Calculated properties

formula; symmetry; case; functional; remark; result
monoclinic ZrO2; -; Cd replacing Zr (CdZr), charge -1, spin 1/2, about C1 symmetry, nucleus: Zr with 7 O at 2.06 to 2.29 Å, 2.15 Å from the atom with the most spin; PBEsol on HSE06 geometries; "this charge is never the stable one; the isotropic part is numerically unsure by about 3 MHz; the isotropic part lacks core polarization"; isotropic ⁹¹Zr hyperfine coupling a 8.36 MHz
amorphous SiO2 with 4.1 Si-CH3 per nm²; -; "C atom (bonded to 2 H, O and C; one of 4 alike) of intact adsorbed Hf(OEt)4, coverage 0.34 per nm²"; r2SCAN ΔSCF on r2SCAN+rVV10 geometries; "its lab check passed, but had no case like this; one small patch, and a learned potential made the glass"; core-level C 1s binding energy (from the vacuum level of the adsorbate-free surface, calibrated to one measured line) 290.92 eV
cubic TaN(100) from a bare start, with 2.6 N per nm² substituted, each by 3 Cl; -; reaction N(surface) + 3 HCl(g) → 3 Cl(surface) + NH3(g), surface area of 0.77 nm² per cell; RPBE//r2SCAN+rVV10; "not checked against measurements; r2SCAN+rVV10's magnetism here may be an artefact; the starting surface has a lower form"; "mean reaction energy (from zero up to this coverage) -3.17 eV; mean reaction energy (from 1.3 per nm² up to this coverage) -2.76 eV"
gaseous Si(OtBu); -; name: (tert-butoxo)silicon; binary-encounter-Bethe (BEB) theory on G0W0 levels//ωB97X-D3(BJ); not checked against measurements; "total electron-impact ionization cross section at 50 eV 16.2 Å²; total electron-impact ionization cross section at 70 eV 16.9 Å²; total electron-impact ionization cross section at 100 eV 16.3 Å²; total electron-impact ionization cross section at 200 eV 12.7 Å²; total electron-impact ionization cross section at 500 eV 7.40 Å²; total electron-impact ionization cross section at 1000 eV 4.47 Å²"
clean (001) face of TiSi2 in the C54 structure; -; "Cl atom (bonded to Ti of the surface; one of 3 alike) of reacted InCl3 (split into In (on Si) and 3 × Cl (on Ti)), surface coverage 0.64 nm⁻²"; PBEsol ΔSCF on r2SCAN+rVV10 geometries; "not checked against measurements; the thin slab distorts; the surface is metastable, as it has a lower form; other products may be lower"; core-level Cl 2p3/2 binding-energy shift (relative to Cl bonded to In in gaseous InCl3, after adding the adsorbate-free surface's work function) -3.70 eV
bare TiN(100); -; "Si atom (in SiH3; bonded to 3 H, and to N of the surface) of the adsorbed product of the step Si2H6 → SiH3* + SiH3*, coverage 0.86 per nm²"; r2SCAN on r2SCAN+rVV10 geometries; the product may have lower forms; "Bader charge of Si (ground state) 2.69 e; Bader charge of Si (with the core hole, counting its charge) 1.78 e; adsorbate's gain of Bader electrons with the core hole (which overstates the charge transfer) 0.86"
rhodium (100) surface, bare before adsorption, with 10.5 × 10¹⁴ I atoms/cm² adsorbed; -; reaction 1/2 I2(g) → I(surface), surface area of 1.15 nm² per cell; RPBE//r2SCAN+rVV10; "r2SCAN+rVV10 missed its lab check; a rebuilt layer, which a real surface needn't reach; r2SCAN+rVV10's magnetism here may be an artefact"; "mean reaction energy (from zero up to this coverage) -0.94 eV; mean reaction energy (from 7.0 per nm² up to this coverage) -0.16 eV"
cubic PtAl2; Fm-3m, no. 225; vacancy-mediated migration of Pd, substitutional on the Al site, paired with an Al vacancy, chemical potentials limited by the elemental phases or spontaneous vacancy formation, competing compounds neglected; PBEsol on r2SCAN geometries; "the same calculation in r2SCAN missed its lab check; diffusion in real samples may be far faster"; "activation energy of diffusion with equilibrium vacancies (Pt-rich) 2.13 eV; activation energy of diffusion with equilibrium vacancies (Al-rich) 3.43 eV"
a Si dangling bond (backed by two N and one O) near the interface of Si4O5N2 on Si(001); -; 4.1 Å into the amorphous Si4O5N2 from interface 1, total charge 0, reaction: Si-H + HCl → Si-Cl + H2; DFT (r2SCAN); "one path at one site in one model; not checked against measurements"; "forward barrier 0.63 eV; reverse barrier 0.64 eV; reaction energy (final less initial state) -0.01 eV"
Ta-doped Σ9 (114)[1-10] symmetric tilt grain boundary in bcc W; -; solute on the W site 2.7 Å away from the interface plane, boundary area of 0.85 nm² per solute atom; DFT (r2SCAN); this method missed its lab check; segregation energy from a substitutional site in bulk W (negative if bound) 0.00 eV
3-layer stack of α-In2Se3 (fourfold side down) in AbBcA CaAbC BcCaB stacking; -; stacking listed bottom to top, anions in uppercase; DFT (LDA); "not checked against measurements; rough, as the gap is nearly or fully closed"; "electrostatic potential step (vacuum above minus below) -2491.5 mV; out-of-plane 2D polarization (positive upward) -22.06 pC/m"
AlAs (F-43m) with a substitutional carbon concentration of 1.4×10²¹ cm⁻³ (6.25% of the aluminum sublattice); -; periodic dopants in charge state q = 0, undoped lattice parameters from r2SCAN, w/o SOC; DFT (r2SCAN); not checked against measurements; "theoretical mean energy of the minority-spin impurity band in the gap (above the valence band edge) 1.40 eV; theoretical bottom of the minority-spin impurity band in the gap (above the valence band edge) 1.07 eV; theoretical top of the minority-spin impurity band in the gap (above the valence band edge) 1.52 eV; filling of the minority-spin impurity band in the gap 15 %; share on C of the minority-spin impurity band in the gap 23 %; share on C's neighbors of the minority-spin impurity band in the gap 40 %"
amorphous InZnO_x (In/Zn = 1/3); -; "O atom (of a hydroxyl; neighbours Zn at 1.94 Å (which has 4 O), In at 2.07 Å (6 O); H at 1.001 Å; 1.0 Å from the defect) at interstitial H (charge +1; as a hydroxyl; nearest metals Zn at 2.4 Å, Zn at 2.5 Å, In at 2.6 Å, In at 2.9 Å and Zn at 2.9 Å)"; LAK on r2SCAN geometries; "such values missed their lab check; a learned potential made the glass; includes a lasting rearrangement of the glass"; "quadrupole coupling C_Q of ¹⁷O -5.21 MHz; field-gradient asymmetry η 0.69"
clean AlN(10-10) surface; -; "C atom (bonded to 3 H and C; one of 2 alike) of intact adsorbed Ru(EtCp)2, surface coverage 0.59 nm⁻²"; r2SCAN ΔSCF on r2SCAN+rVV10 geometries; "not checked against measurements; partly dissociated, with a bond stretched by over 18%"; "core-level C 1s binding-energy shift (relative to C bonded to 3 H and C in gaseous Ru(EtCp)2) 0.03 eV; initial-state part of the C 1s shift (relative to C bonded to 3 H and C in gaseous Ru(EtCp)2) 0.72 eV; final-state (screening) part of the C 1s shift (relative to C bonded to 3 H and C in gaseous Ru(EtCp)2) -0.69 eV"
amorphous GaZnO_x (Ga/Zn = 1/1); -; "O atom (neighbours Ga at 1.86 Å (which has 4 O), Ga at 1.86 Å (5 O), Zn at 2.21 Å (4 O), Zn at 2.27 Å (5 O); 2.61 Å from the defect) at an O vacancy (charge +2; the missing O was bonded to 2 Ga and 1 Zn; nearest metals Zn at 1.5 Å, Ga at 2.1 Å, Ga at 2.9 Å, Zn at 3.1 Å and Ga at 3.3 Å)"; HSE06 ΔSCF on r2SCAN geometries; "not checked against measurements; a learned potential made the glass; includes a lasting rearrangement of the glass; without the cell's charged background, about 0.2 eV higher per unit of positive charge"; core-level O 1s binding-energy shift (relative to its element's mean in the defect-free film) 0.17 eV
2H-MoS2; P63/mmc, no. 194; defect pair of N replacing S and W replacing Mo (NS–WMo), 2H polytype, at the measured lattice, charge 0, Cs symmetry, local vibrational mode: the highest of 3; DFT (r2SCAN); -; "harmonic wavenumber 611 cm-1; harmonic wavenumber (¹⁵N in place of ¹⁴N at the defect's N) 592 cm-1"
gas-phase ligand-exchange reaction In(CH3)3 + SnCl4 → In(CH3)2Cl + Sn(CH3)Cl3; -; -; PW6B95-D3(BJ)//ωB97X-D3(BJ); not checked against measurements; reaction enthalpy at 298 K -96.7 kJ/mol
CF2/zb-ZnS(110) (clean); -; coverage 0.82 × 10¹⁴ cm⁻², molecular state; r2SCAN+rVV10; a bond of the surface opens; "shortest bond from adsorbate C to surface Zn 2.05 Å; shortest bond from adsorbate C to surface S 1.88 Å; largest change in C-F bond length on adsorption 0.077 Å"
gaseous InHEt2; -; name: diethylhydridoindium; G0W0@ωB97X-D3(BJ)//ωB97X-D3(BJ); -; binding energy of occupied level 1 (counted from the highest, with levels of like energy grouped) 8.8 eV
reaction Al(CH3CH(CH2)CH3)(Me-amd)* → Al(CH3CH(CH2)CH3)* + Me-amd* on Al/Cu-terminated θ-CuAl2(101); -; Me-amd: N,N'-dimethylacetamidinate; rev-vdW-DF2; this method puts whole depositions too far uphill; reaction energy (each species adsorbed separately) 0.27 eV
cubic ScAl; Pm-3m, no. 221; vacancy-mediated migration of Ta, substitutional on the Al site, paired with V_Al; optB86b-vdW on r2SCAN geometries; "not checked against measurements; the whole cell distorts, so it may depend on the cell's size; an upper bound; activation energies built on it missed their lab check"; "migration barrier (in all three dimensions) 2.68 eV; top of the highest hop in which the guest moves (above the lowest guest-vacancy pair) 2.14 eV"
trigonal Ni2Al3; P-3m1, no. 164; free-standing [2-1-10] nanowire (d = 0.66 nm), longitudinal transport at 300 K, one 10-atom Al6Ni4 unit per period, from projections onto atom-centered spheres; DFT (r2SCAN); -; share of the ballistic conductance (on the undercoordinated atoms) 98.0 %
Mo atom migration along the coincidence-matched Rh(111)/TiN(111) heterointerface with Ti-terminated TiN; -; coincidence-site match of 16:13 surface cells, θ = 13.9°, TiN strain -0.4%, -0.4%; RPBE; "the same calculation in r2SCAN missed its lab check; an idealized interface; metastable, as the host can rebuild around the defect"; segregation energy from its most stable site in bulk Rh (negative if bound) 0.18 eV
Nb_Ir defect 3.8 Å below the Ir(100) surface; -; -; rev-vdW-DF2; the real surface reconstructs, unlike this one; "height of Nb above the clean surface's top atoms -3.77 Å; displacement of Nb from the lattice site 0.00 Å; distance from Nb to the nearest Ir 2.72 Å; Bader charge of Nb 1.46 e; largest displacement of a host atom 0.06 Å"